one-shot HSE06 on r²SCAN+rVV10 orbitals and geometries gives a free-standing (001) film of 6 cation layers cut from antipolar orthorhombic (Pbca) Hf0.5Zr0.5O2 (indexed on a 10.0 × 5.2 × 5.1 Å cell, Hf and Zr in alternate planes, at +1.5% biaxial strain, bare) (remark: not checked against measurements; the k-mesh can miss a band edge) an electron affinity measured from the bulk EC to the mean of the two surface vacuum levels of 3.38 eV.
one-shot HSE06 on r²SCAN+rVV10 orbitals and geometries gives a free-standing HfO₂ slab (parent phase: monoclinic P21/c, orientation: (001), cation layers: 6) (εxx = εyy = +1.5%, clean slab) (remark: not checked against measurements; the k-mesh can miss a band edge) an electron affinity measured from the bulk EC to the mean of the two surface vacuum levels of 2.67 eV.
one-shot HSE06 on r²SCAN+rVV10 orbitals and geometries gives an unsupported (101) nanosheet comprising 5 cationic layers of t-ZrO₂ (P42/nmc) (planes indexed in a 3.6 × 3.6 × 5.2 Å lattice, strained by +3% along both in-plane axes, bare surfaces) (remark: not checked against measurements; it may have no barrier to the lower form; only metastable; the k-mesh can miss a band edge) an electron affinity measured from the bulk EC to the mean of the two surface vacuum levels of 2.35 eV.
one-shot HSE06 on r²SCAN+rVV10 orbitals and geometries predicts that a free-standing (110) film of 4 cation layers cut from rutile (P42/mnm) TiO2 (2×1 cell, with 2 × (O added as a peroxide) on each face per 38 Å² cell) (remark: not checked against measurements; one-shot gaps come out too wide in this compound; the k-mesh can miss a band edge) has a χ (mean of both faces) of 4.57 eV and a computed bandgap (counting any surface states) of 4.15 eV.